Task: estimate the r2SCAN+rVV10 result for CuCF6 in P21.
Answer: average volume per atom 12 Å^3/atom

Task: estimate the r²SCAN result for the zirconium niobium manganese silicide ZrNb3Mn6Si2 in P3m1.
Answer: mass density 7.30 g/cm³, decomposition energy (negative if stable) 44 meV atom⁻¹, E_coh per atom 4.80 eV per atom and electronic density of states at the Fermi level N(EF) 0.59 per eV per atom

Q: What does HSE06 give for the magnesium niobium nitride Mg2NbN3 in C2/c?
A: The computed bandgap is 2.3 eV.

Q: What does HSE06 give for BeCN2 in Cmc21?
A: The computed lowest direct bandgap is 3.48 eV.